First-principles data

Ag₆SnSb [P4/mmm], Va(Sb)⁰, 32-atom cell, from the pure elements
functional: WC
remark: doubtful: it includes the strain energy of another functional's geometry
defect formation energy: 1.5 eV

Sr2NiCu3Si2 [P3m1]
functional: DFT-PBEsol
electronic density of states near the Fermi level (within about 0.4 eV): 0.422 states/eV per atom

LaCuHf₂N₄ [Cmcm], As(N) (next to 4 Hf), 1 in 16
functional: DFT-r2SCAN
remark: doubtful: two programs disagree under PBEsol
substitution energy E_sub: 2.7 eV

HfN [P6₃/mmc], C(N), 1 in 16
functional: r2SCAN+SOC
electronic density of states near the Fermi level (within about 0.4 eV): 0.164 states/eV per atom

Hf₂V₂S₄TeSe₃, two-dimensional crystal
functional: rVV10
remark: doubtful: it includes the strain energy of another functional's geometry
enthalpy of mixing from the two-dimensional end members HfVS₂Te₂ and HfVS₂Se₂ of the same structure type: -4.086 meV atom⁻¹

SrAgAl₂Si [Imm2]
functional: r2SCAN+SOC
E_f: -0.3 eV atom⁻¹

InN [F-43m], Cl substituting for N, 1 in 16
functional: optB88-vdW
largest local spin magnetic moment μ_spin: 0.000 Bohr magnetons

(010)-oriented Cs₂SnZn₂Te₄ surface [C2/m], 6.7 Å film
functional: DFT-PBEsol
specific surface energy: 0.3 J/m^2

antifluorite Mg2Ge [Fm-3m], Ga substituting for Mg, 1 in 16
functional: DFT-r2SCAN
lattice parameter a: 6.342 angstrom
⟨d_NN⟩ (dopant site, 4-fold coordination): 2.721 angstrom
ΔV/V (per-atom volumes): -0.540 %

(010)-oriented Y₆PdCu₅ surface [Cmmm], 7.3 Å film
functional: DFT-r2SCAN
nearest-neighbor distance averaged over all atoms: 2.913 angstrom
slab thickness d between the centres of the outermost atoms: 4.921 angstrom
min. internuclear distance: 2.805 angstrom

(11-20)-oriented IrNi₂Sb₆ surface [P-31m], 13.3 Å film
functional: r2SCAN+rVV10
remark: doubtful: it includes the strain energy of another functional's geometry
specific surface energy: 1.3 J/m^2

Ca₃Mg₈La [R3m]
functional: DFT (LDA)
electronic density of states near the Fermi level (within about 0.4 eV): 0.708 states/eV per atom

Sr₂ScBiO₆ [P2₁/c]
functional: optB88-vdW
theoretical widest gap in the density of states around E_F: 2.189 eV
theoretical E_gap (HOMO-LUMO): 2.189 eV

Pd2P [Fm-3m], (111) surface, 16.3 Å film
functional: DFT-HSE06
work function Φ: 4.4 eV

AsNbO₄ [P-1], two-dimensional crystal, 2 layers
functional: r2SCAN+D3(BJ)-ATM
electron effective mass: 4.16 mₑ

(110)-oriented CoPd₂Al₃ surface [P4/mmm], 4.1 Å film
functional: DFT-r2SCAN
remark: doubtful
work function Φ: 4.8 eV

(001)-oriented Mg₂GeO₄ surface [Fddd], 10.8 Å film
functional: DFT-r2SCAN
electron affinity: 3.4 eV

MgCu2SiTe2S2 [Pmn21]
functional: DFT-HSE06
density ρ: 4.504 g/cc
nearest-neighbor distance averaged over all atoms: 2.331 angstrom
lattice parameter a: 8.036 angstrom
b-axis lattice constant: 6.900 angstrom
lattice parameter c: 6.634 angstrom
mean bond length at the S site for 4-fold coordination: 2.338 angstrom

MnCuGa [P-6m2], (11-20) surface, 4.1 Å film
functional: DFT-r2SCAN
magnetic moment per atom: 1.3 μ_B/atom

(110)-oriented TaNbNi surface [Fmmm], 6.3 Å film
functional: DFT-PBEsol
work function Φ: 4.3 eV

(100)-oriented TiNb₂Mo₃ surface [Cmm2], 9.5 Å film
functional: HSE03
remark: doubtful: it includes the strain energy of another functional's geometry
specific surface energy: 2.9 J/m^2

Ti3NbNiCu3 [Pmm2]
functional: DFT-r2SCAN
mean bond length at the Nb site for 14-fold coordination: 2.869 angstrom

Ti₅Al₂CN₂ [R-3m], Zr(Ti) (next to 6 N), 1 in 20
functional: vdW-DF2
electronic density of states near the Fermi level (within about 0.4 eV): 0.468 states/eV per atom

DyNiSi2 [Cmcm]
functional: mBEEF
remark: not the ground state
electronic density of states near the Fermi level (within about 0.2 eV): 1.016 states/eV per atom
spin polarization near E_F: -65.60 %
largest local spin magnetic moment μ_spin: 4.403 Bohr magnetons